Simulation summary

When diboron triselenide (B2Se3) (space group P3_121, No. 152) is calculated with r²SCAN+rVV10, the hole eff. mass (directional harmonic avg.) is 1.650 m0.

We ran DFT-HSE06 on MoWO6 (space group R3m, No. 160) ((0001) in-plane biaxial strain of -1.5%, no out-of-plane cell relaxation) (remark: doubtful) and found that its hole eff. mass (directional harmonic avg.) is 1.552 m0.

We ran TASK on ScMgNO (space group Pbcm, No. 57) (at 6 gigapascals) (remark: doubtful) and found that its hole eff. mass (directional harmonic avg.) is 0.509 m0.

We ran r²SCAN+D3(BJ)-ATM+SOC on C4H20B4Cl2N2O6 (space group P-1, No. 2) (at 3 gigapascals) (remark: doubtful) and found that its hole eff. mass (directional harmonic avg.) is 5.420 m0.

We ran DFT (LDA) on C7H9NO2S (space group P1, No. 1) (remark: doubtful) and found that its hole eff. mass (directional harmonic avg.) is 4.142 m0.

We ran vdW-DF on ScGaIn4P6 (space group Pmm2, No. 25) and found that its hole eff. mass (directional harmonic avg.) is 0.334 m0.

When C8H32N4O16P4 (space group I-4) (at 1 GPa) is calculated with HSE06+D3(BJ) (remark: doubtful), the hole eff. mass (directional harmonic avg.) is 9.072 m0.

We ran DFT-r2SCAN on Zn2Be2MgS5 (space group R3m, No. 160) ((10-10) plane strained biaxially by -1%) and found that its hole eff. mass (directional harmonic avg.) is 0.592 m0, its strain energy per atom is 1.837 meV atom⁻¹ and its average in-plane stress (tensile positive) is -1.576 GPa.

When BeCuGaSe3 (space group Cc) is calculated with DFT-PBEsol (remark: doubtful: it relaxed to a cell whose proportions differ from the given one's by over 8%), the hole eff. mass (directional harmonic avg.) is 0.317 m0 and the E − E(Cm order, 71% unlike pairs) is -1.128 meV atom⁻¹.

We ran r²SCAN+D3(BJ) on BiAlO3 (space group C2/m, No. 12) ((001) plane strained biaxially by -1%) and found that its hole eff. mass (directional harmonic avg.) is 1.497 m0.

When SiGe (space group P-6m2, No. 187) is calculated with DFT-r2SCAN, the hole eff. mass (directional harmonic avg.) is 0.192 m0.

We ran r²SCAN+D3(BJ)-ATM+SOC on K3Cs3H4F2 (space group C2, No. 5) and found that its hole eff. mass (directional harmonic avg.) is 1.281 m0.

When C13H6F3I2N (space group P2_12_12_1, No. 19) is calculated with rVV10, the hole eff. mass (directional harmonic avg.) is 1.728 m0.

We ran r²SCAN+D3(BJ) on C4H9N (space group P2_1/c, No. 14) (+6.75% shear deformation between [100] and [010]) (remark: doubtful: the cell may not be fully relaxed) and found that its hole eff. mass (directional harmonic avg.) is 3.013 m0.

When Cd6S2SeTe3 (space group Cm) (+1% biaxial strain in the (001) plane) is calculated with DFT-PBEsol, the hole eff. mass (directional harmonic avg.) is 0.131 m0, the strain energy per atom is 0.938 meV atom⁻¹ and the average in-plane stress (tensile positive) is 0.528 GPa.

We ran TASK on Al7GaP2As6 (space group Pm, No. 6) ((100) plane strained biaxially by -2%) and found that its hole eff. mass (directional harmonic avg.) is 0.321 m0.

When Mg2SiS4 (space group P-3m1, No. 164) (uniaxial strain ε = +1% along [11-20]) is calculated with r²SCAN+D3(BJ), the hole eff. mass (directional harmonic avg.) is 2.091 m0.

When ThCs2I6 (space group Fm-3m, No. 225) is calculated with PBEsol+SOC, the hole eff. mass (directional harmonic avg.) is 0.995 m0.

We ran SCAN on B8N2AsP3Sb2 (space group C2, No. 5) (remark: doubtful) and found that its hole eff. mass (directional harmonic avg.) is 0.461 m0.

We ran DFT-r2SCAN on Ti4SrBa5O14 (space group Amm2, No. 38) (at 4.5 gigapascals) (remark: doubtful) and found that its hole eff. mass (directional harmonic avg.) is 1.392 m0.

We ran r²SCAN+D3(BJ) on C6Br4O6Ru2 (space group C2/m, No. 12) (+1.2% shear deformation between [100] and [010]) (remark: doubtful) and found that its hole eff. mass (directional harmonic avg.) is 5.346 m0.

We ran LAK on AsInS2 (space group R3m, No. 160) and found that its hole eff. mass (directional harmonic avg.) is 0.370 m0.